According to BLYP, a (0 0 1) slab of BiAuAs (space group P2_13) (6.6 Å film) has an electron affinity of 4.12 eV. At the vdW-DF2 level, a neutral Nb vacancy (site 7 of 7) in Nb13W3 (space group Amm2) (32-atom cell, Nb-rich) (remark: doubtful: it includes the strain energy of another functional's geometry) shows an E_f of 1.79 eV. According to WC, the (110) surface of MgSc3Ru2 (space group P4/mmm) (9.1 Å film) (remark: doubtful: it includes the strain energy of another functional's geometry) has a specific surface energy of 1.68 J/m^2. At the GGA-PBEsol level, a Mo-for-Co substitution (MoCo) in ZrCo2Si2 (space group I4/mmm) (1 in 10) shows a substitution energy of 2.13 eV. At the MACE-MPA-0 (machine-learned potential) level, a Zn-for-Cu substitution (ZnCu) (next to 5 Al, 2 Cu and 3 Pt) in Al4Cu3Pt2 (space group P2/m) (1 in 12) shows a substitution energy of 0.20 eV. At the r²SCAN level, a Fe-for-Mo substitution (FeMo) (site 3 of 3) in Mo3WS6Te2 (space group P3m1) (16.7% Fe) shows a net spin magnetization integrated over the cell of 2.041 μB and a maximum spin magnetic moment on a single atom of 2.406 μB. According to HISS, a (11-20) slab of BiAlS2 (space group R-3m) (7.0 Å film) has an ionization energy of 5.00 eV. At the optB88-vdW level, W3SnSe8 (space group P-3m1) (remark: doubtful: it includes the strain energy of another functional's geometry) shows a ΔHf of -0.18 eV per atom.